Calculated properties

compound & space group & case & method & remark & result \\
\hline
ordered Mg0.25Cd0.5Zn0.25Te & Cm, No. 8 & - & DFT-PBEsol & - & Cd–neighbour distance averaged over the 4 closest atoms 2.804 Å; Mg–neighbour distance averaged over the 4 closest atoms 2.773 Å \\
V3Ag2SbS6 & P31m, No. 157 & Cl dopant on a S site (3-fold site), 1/18 substitution & r2SCAN-L & - & density of states within about 0.4 eV of the Fermi energy 0.557 states/eV per atom \\
hexagonal WO3 & P63/mcm, No. 193 & neutral W vacancy defect, 24-atom supercell, O-rich conditions & DFT-PBEsol & - & formation energy 4.7 eV \\
(100)-oriented ordered Ga0.8Al0.2P0.8As0.2 surface & I-4m2, No. 119 & 5.8 Å thin film & HSE12 & - & IP 5.9 eV \\
Ba2LaPd4Sn3 & P-4m2, No. 115 & neutral Pd vacancy defect (site 2 of 3), 30-atom simulation cell, with respect to the elemental phases & MACE-MPA-0 (machine-learned potential) & - & formation energy 1.2 eV \\
D03 Fe3Ga & Fm-3m & Mg substituting for Ga, 1 in 8 & DFT-r2SCAN & - & lattice parameter a 5.814 Å; average of the 8 shortest interatomic distances from the doping site 2.543 Å; relative change in volume per atom 0.997 % \\
RaO & Fm-3m & (110) surface, 4.0 Å film & DFT-r2SCAN & - & E_vac − E_CBM 1.0 eV \\
(11-20)-oriented RbNiBr3 surface & P63/mmc, No. 194 & 7.2 Å thin film & HSEsol & not the ground state & E_vac − E_CBM 3.4 eV \\
(101)-oriented Rb2PdBr4Cl2 surface & I4/mmm, No. 139 & 5.9 Å thin film & sX-LDA & - & computed minimum direct energy gap 1.745 eV \\
WAs & Cmcm, No. 63 & - & MS-B86bl & doubtful: it includes the strain energy of another functional's geometry & formation energy from the elements 0.2 eV atom⁻¹ \\
Sr3Ag2 & R-3, No. 148 & neutral Ag vacancy defect, calculated in a cell of 30 atoms & DFT-r2SCAN & - & average outward displacement of the defect's nearest neighbors 0.032 Å; maximum host-atom displacement Δr_max 0.166 Å \\
CeCoGeH & - & (100) film, ≈10 Å thick, Ce → Sm substitution at the outermost Ce sites & DFT-PBEsol & - & net magnetic moment μ 0.5 μ_B/atom \\